DFT results

Q: What does TASK give for orthorhombic MgCu₂SiS₄ in Pmn2₁, #31?
A: The calculated smallest direct gap is 3.126 eV.
As measured, it has a band gap of 3.2 eV (orthorhombic).

Q: What does PBEsol give for rhombohedral RbSbSeTe in R3m, #160 (in the unit cell of KSbSeTe)?
A: The mean electron effective mass is 0.15 m_e.

Task: estimate the AM05 result for tetragonal Pb₄SnS₃Se₂ in I4/mmm, #139.
Answer: volume 26.7 Å³/atom

Q: What does r2SCAN give for hexagonal MnWC₂ in P6₃/mmc, #194?
A: The Poisson's ratio (Hill average) is 0.200, the longitudinal speed of sound in a polycrystal is 7.940 km/s, the transverse speed of sound in a polycrystal is 4.861 km/s and the elastic Debye temperature is 760.0 K.

Task: estimate the r2SCAN+rVV10 result for InB2N3 in P63/m.
Answer: volume 11.0 Å³/atom

Q: What does PET-OMat-S (machine-learned potential) give for trigonal MgHf₂Ni₄Al in P312, #149?
A: The formation energy is -0.48 eV/atom.

Q: What does r2SCAN+D3(BJ) give for orthorhombic PN₂F₅ in Immm, #71 (remark: doubtful: two programs disagree under rev-vdW-DF2)?
A: The formation energy is -1.98 eV/atom.

Q: What does LDA give for NaAu3HfTe4 in P-43m?
A: The calculated band gap is 0.42 eV.

Q: What does r2SCAN give for BaZrNi2Sb2 in R3m (on the lattice of CaZrNi2Sb2)?
A: The mean distance to the nearest neighbour is 2.523 Å and the mean distance from the Ba site to its 10 nearest neighbours is 3.096 Å.

Q: What does GAM give for orthorhombic La₄NiPdN₄ in Cmmm, #65 ((001)-plane biaxial strain: +1.2%)?
A: The density of states within about 0.2 eV of the Fermi level is 0.222 states/eV per atom.

Task: estimate the HSE06 result for trigonal BaTaCoO₆ in P312, #149.
Answer: net magnetic moment 0.22 μB/atom

Q: What does MS0 give for trigonal Mg₅SnS₄Te₂ in P3m1, #156?
A: The calculated smallest direct gap is 1.669 eV.

Q: What does vdW-DF3-opt1 give for YWN3 in R3c?
A: The formation energy is -1.26 eV/atom.

Q: What does RS-DDH give for NdHI2 in R3m (remark: not the ground state)?
A: The net magnetic moment is 0.75 μB/atom.

Q: What does PBEsol give for tetragonal ordered Ga₀.₂Al₀.₈P₀.₄As₀.₆ in I4̄m2, #119?
A: The bulk modulus is 77 GPa.

Task: estimate the r2SCAN-L result for orthorhombic ordered Mg₀.₅Cd₀.₅S in Amm2, #38.
Answer: mean electron effective mass 0.25 m_e